PBE gives NbZr2CN2 in Immm a formation energy per atom of -1.3 eV/atom.

r²SCAN+D4 gives rock-salt AgCl in Fm-3m a static k value of 10. In the lab, it shows a static permittivity of 12.3 (at 2 MHz).

PET-OMAD-S (machine-learned potential) predicts that Hf3Ge3N8 in R3 (remark: without LO-TO splitting) has a highest-frequency Γ mode without LO–TO splitting of 826 cm-1.

PBEsol gives Li2MgZnH6 in Fm-3m an atomic volume of 10 Å3/atom.